Calculated properties

With DFT-r2SCAN, we obtain for tetragonal Pt₂PdRh in P4/mmm an interband ε2 (3 eV) of 13 and an interband ε2 (5 eV) of 4.5. Calculations on monoclinic Pd₃Cu₂Se₈ in C2/m with DFT-r2SCAN yield a nearest neighbours (Se–Se) of 2.34 Å, a nearest neighbours (Cu–Se) of 2.37 Å and a nearest neighbours (Pd–Se) of 2.44 Å. Calculations on rhombohedral IrSm₆O₁₂ in R-3 with DFT-r2SCAN yield a mean electron effective mass of 28.00 electron masses. Calculations on monoclinic PaInLiSe₃ in P2₁/m with r2SCAN+rVV10 yield a mean Bader charge (Li) of 0.87 e, a mean Bader charge (In) of 0.66 e, a mean Bader charge (Pa) of 2.08 e and a mean Bader charge (Se) of -1.20 e. With DFT-r2SCAN, we obtain for monoclinic AmAg₅Ra₂S₆ in C2/m a field gradient Vzz (Ra) of -5.18 ×10²¹ V/m² and a field gradient's asymmetry (Ra) of 0.90. Calculations on rhombohedral Ga₁₂Zn₆Mg in R-3 with DFT-r2SCAN yield an interband ε2 (0.5 eV) of 227, an interband ε2 (0.75 eV) of 143, an interband ε2 (1 eV) of 95, an interband ε2 (1.25 eV) of 76, an interband ε2 (1.5 eV) of 51 and an interband ε2 (2 eV) of 25. Calculations on tetragonal Co₂LaB₂N in I4/mmm with DFT-r2SCAN yield an electrons per atom (filled shells, B 2p) of 2.2, a band centre from the Fermi level (filled shells, B 2p) of -4.12 eV, an electrons per atom (filled shells, N 2p) of 4.0 and a band centre from the Fermi level (filled shells, N 2p) of -5.43 eV. Calculations on FeW3(PO4)6 in P1 with r2SCAN+U yield a gap slope with pressure of 0.5 meV/GPa, a computed gap slope with log volume of -0.03 eV, a computed least direct gap slope with log volume of -0.06 eV, a log moment slope with log volume of 0.09 and a hydrostatic bulk modulus of 59.1 GPa. Calculations on orthorhombic NiFeB in Pnma with DFT-r2SCAN yield a site moments (Fe) of 2.64 μB, a site moments (Ni) of 0.34 μB and a site moments (B) of -0.10 μB. With DFT-r2SCAN, we obtain for orthorhombic IrCoCrV in Pmmm a log moment slope with log volume of 1.68 and a hydrostatic bulk modulus of 200 GPa. With DFT-r2SCAN, we obtain for monoclinic Zn₄Ba₃Si₂ in C2/m a volume of 27.4 Å³ per atom. Calculations on Zr2V3Co in Amm2 with DFT-r2SCAN yield a states at the Fermi level of 0.92 per eV per atom. Calculations on cubic SnPdAu₂ in F-43m with DFT-r2SCAN yield a mean Bader basin volume (Au) of 19.0 Å³, a mean Bader basin volume (Pd) of 17.0 Å³ and a mean Bader basin volume (Sn) of 17.0 Å³. Calculations on hexagonal Ga₃RhRu₂Pa₃ in P-62m with DFT-r2SCAN yield a mean interband ε2 from 800 to 2500 nm of 41. Calculations on Sr4InN in Cmcm with r2SCAN+rVV10 yield a log moment slope with log volume of 1.28 and a hydrostatic bulk modulus of 22.8 GPa. With DFT-r2SCAN, we obtain for orthorhombic BaB₂O₄ (BBO) in Imma a formation energy of -2.87 eV per atom. With DFT-r2SCAN, we obtain for monoclinic Al₇Ga₃Zn₂ in P2/m a colour CIELAB (L*) of 96, a colour CIELAB (a*) of 0.00, a colour CIELAB (b*) of 0.00 and a colour CIELAB (C*) of 0.00. With DFT-r2SCAN, we obtain for Pd12ZnBi3 in P4/mmm an interband ε2 (3 eV) of 13 and an interband ε2 (5 eV) of 6.7. With DFT-r2SCAN, we obtain for orthorhombic AlIrCoY₂ in Imm2 a nearest neighbours (Co–Ir) of 2.46 Å, a nearest neighbours (Co–Al) of 2.55 Å and a nearest neighbours (Y–Co) of 2.91 Å. Calculations on Sc4CNS2 in P-3m1 with DFT-r2SCAN yield a mean Bader basin volume (Sc) of 9.8 Å³, a mean Bader basin volume (C) of 17.8 Å³, a mean Bader basin volume (N) of 15.8 Å³ and a mean Bader basin volume (S) of 23.1 Å³. With DFT-r2SCAN, we obtain for tetragonal ZnRu₂Hf₃ in P4/mmm a resistivity times mean free path along worst axis of 58.8 ×10⁻¹⁶ Ω m². Calculations on hexagonal AlTi₆P₂ in P-62m with DFT-r2SCAN yield a computed band gap of 0.00 eV. With DFT-r2SCAN, we obtain for cubic ScBaB₁₂ in Fm-3m a unscreened plasma energy of free electrons of 3.25 eV, a lowest plasmon of 1.17 eV, an interband onset of 0.41 eV, a width of clear window above plasmon of 0.00 eV, a sunlight absorbed by an opaque piece of 66 % and a daylight through a 10 nm film of 45 %. With DFT-r2SCAN, we obtain for Y3Pt4Ge4 in Immm a shear modulus of 73.1 GPa, a Young's modulus of 187 GPa, a Poisson ratio of 0.28, a density of 10.9 g/cm³, a hydrostatic bulk modulus of 142 GPa and a universal anisotropy index of 0.07. With DFT-HSE06, we obtain for TlInSiS4 in Pnma a computed least direct gap of 3.52 eV, a computed band gap with spin-orbit coupling of 3.29 eV and a computed least direct gap with spin-orbit coupling of 3.32 eV. Calculations on orthorhombic ScMgCuSe₃ in Cmcm with DFT-r2SCAN yield a volume of 20.2 Å³ per atom. With DFT-r2SCAN, we obtain for triclinic K₂Na₂P₄O₁₂·2H₂O in P-1 an elastic constant (C24) of 4.6 GPa, an elastic constant (C25) of 1.1 GPa, an elastic constant (C26) of -1.2 GPa, an elastic constant (C34) of 1.1 GPa, an elastic constant (C35) of 2.7 GPa and an elastic constant (C36) of 0.0 GPa. With DFT-HSE06, we obtain for Sm3FeO6 in Cmc21 (remark: 4f moments left out) a sizes of the largest moments within atomic spheres (Fe) of 3.77 μB and a sizes of the largest moments within atomic spheres (O) of 0.18 μB. With DFT-r2SCAN, we obtain for tetragonal AgPd₂Ta in P4/mmm a resistivity times mean free path along worst axis of 11.8 ×10⁻¹⁶ Ω m². Calculations on orthorhombic PbZrO₃ (lead zirconate) in Amm2 with DFT-r2SCAN yield an electrons per atom (filled shells, Pb 6s) of 1.8, a band centre from the valence band top (filled shells, Pb 6s) of -5.68 eV, an electrons per atom (filled shells, Pb 6p) of 0.9, a band centre from the valence band top (filled shells, Pb 6p) of -2.87 eV, an electrons per atom (filled shells, Zr 4d) of 1.8 and a band centre from the valence band top (filled shells, Zr 4d) of -3.24 eV. With r2SCAN shifted to the HSE06 gap, we obtain for MnScInS3 in Pnma a computed onset above band gap of 0.26 eV, an onset of direct absorption at 10 per μm of 2.02 eV, a direct absorption at 589 nm of 11 per μm and an efficiency of an ideal solar cell 0.5 μm thick by direct absorption of 26.3 %. Calculations on Co5Pt in P4/mmm with DFT-r2SCAN yield a mean Bader charge (Co) of 0.11 e and a mean Bader charge (Pt) of -0.53 e.